rev-vdW-DF2 on r2SCAN+rVV10 geometries gives one Pt atom on free-standing monolayer 1H-MoS2 with two S vacancies, one in each face and as close as they can be, at 6% biaxial tension (remark: the same calculation in r2SCAN+rVV10 missed its lab check) an energy of the most strongly bound site measured from the adatom state on the pristine sheet of -3.25 eV and a transition-state energy for passing through the sheet, relative to an adatom on the pristine sheet of -3.20 eV.

rev-vdW-DF2 on r2SCAN+rVV10 geometries predicts that a lone Y atom on free-standing trigonal-prismatic (1H) monolayer MoS2 with two O replacing the stacked S pair of one column (remark: the same calculation in r2SCAN+rVV10 missed its lab check) has an energy of the most strongly bound site measured from the adatom state on the pristine sheet of -1.24 eV.

rev-vdW-DF2 on r2SCAN+rVV10 geometries gives one Cl atom on isolated graphene with one C6 ring removed and the dangling bonds of its 6 rim carbons each saturated by one H (remark: r2SCAN+rVV10 missed the one such barrier measured; partly strain, at r2SCAN+rVV10's lattice constant) an energy relative to an adatom on the pristine sheet, at the transition state for passing through of 0.88 eV.

rev-vdW-DF2 on r2SCAN+rVV10 geometries gives Sn/1T-TiS2 monolayer with one upper-face S monovacancy (one Sn atom, no substrate) (remark: the same calculation in r2SCAN+rVV10 missed its lab check) an energy of the most strongly bound site measured from the adatom state on the pristine sheet of 0.27 eV.